Calculated properties

Pd2AuAl (P4/mbm), (110) surface; DFT-r2SCAN; workfunction: 4.79 eV
MgCuGe (P4/nmm), (101) surface; DFT-r2SCAN; specific surface energy: 1.04 J/m2
double perovskite Ba₂MgO₆Te; DFT-HSE06; computed VBM–CBM gap: 3.94 eV
Ba₄F₂₀Nb₃ (Cc, #9); DFT-HSE06; computed smallest valence-to-conduction band separation at the same k-point: 1.96 eV
FI₁₃Nb₆(011) surface (C222₁, #20); r2SCAN+rVV10 (remark: may be polar); specific surface energy: 0.21 J/m2
Ca₃SSeTe (P3m1, #156); r2SCAN+rVV10; computed VBM–CBM gap: 1.71 eV
AlO₆Ta₂ (P4₂/mnm, #136); DFT-r2SCAN; magnetization M: 0.00 μB/atom
Ge₃Rh₂Te₃(010) surface (Pca2₁, #29); r2SCAN+rVV10; ionization energy: 4.90 eV
Ge₈Mn₁₁ (Pnma, #62); DFT-r2SCAN; rigidity modulus: 63 GPa; modulus of elasticity in tension: 149 GPa
Cu₂HgSiTe₄ (Pnma, #62); r2SCAN+rVV10; rigidity modulus: 21 GPa; modulus of elasticity in tension: 54 GPa
ordered inverse spinel magnesium orthotitanate(210) surface; DFT-r2SCAN; specific surface energy: 1.51 J/m2
Ca4Y2Ni16Si7 (I4/mmm); DFT-r2SCAN; density: 6.12 g/cm3; E_coh per atom: 4.78 eV/atom
Zn4Be12Se15 (I-43m), (211) surface; r2SCAN+rVV10; specific surface energy: 0.95 J/m2
Al₂HfNb (I4/mmm, #139); DFT-r2SCAN; spin polarization P of the electric current (P < 0 for minority spin): 0.00 %; lowest plasma frequency ω_p along any direction: 4.94 eV; largest plasma energy ħω_p along any direction: 4.97 eV; bulk resistivity times mean free path, ρ_0λ: 13.2 10⁻¹⁶ Ω m²; best-axis ρλ product: 12.7 10⁻¹⁶ Ω m²; ρλ along the worst axis: 14.4 10⁻¹⁶ Ω m²
NaSr₂Zn₈Zr₂ (R3m, #160); r2SCAN+rVV10; magnetization M: 0.00 μB/atom
Ge₂LaRu₂ (I4/mmm, #139); DFT-PBEsol; heat of formation: -0.68 eV/atom